Calculated properties

zirconium vanadium tungsten silicide (ZrVWSi₆) (Fmm2) by r²SCAN -> bulk resistivity at room temperature 26.6 μΩ·cm
In₃Al₂SbSe₆ (C2/m) by HSE (remark: doubtful: the gap is so narrow that the bands may be inverted) -> directional harmonic mean hole mass ⟨1/m_h*⟩⁻¹ 0.301 m_0
intermetallic ReRh₃ (P6₃/mmc) by r²SCAN -> bulk resistivity at room temperature 34.1 μΩ·cm
Ag₂ZnSiS₄ (I4̄), uniaxial strain ∥ [110]: +0.8% by GGA-PBEsol -> softest optical mode frequency at q = 0 (negative if unstable) 31.37 1/cm
LiCo₂IO₆ (R3) by HSE -> volume per atom 9.7 Å^3/atom
ordered Mg₀.₅Cd₀.₅Sc₄Zr (I4/mmm), +1.6% isotropic strain within the (110) plane by r²SCAN (remark: without LO-TO splitting) -> highest optical phonon frequency at Γ 257 1/cm
ordered In₀.₆Al₀.₄P₀.₈Sb₀.₂ (Imm2) by DD-r2SCANH -> calculated minimum direct energy gap 1.542 eV
KHF (C2/m) by GGA-PBEsol -> static dielectric constant ε_0 4.8